compound  theory  remark  Ag_W defect formation energy with chemical potentials from solid Ag and solid W [eV]  energy of segregation from the corresponding site 4.6 Å deep to this site (negative if favorable) [eV]
W(100) slab with a single Ag-for-W substitution at 1.5 Å depth  RPBE on rescaled rev-vdW-DF2 geometries  the same calculation in rev-vdW-DF2 missed its lab check on pure metals  1.95  -0.71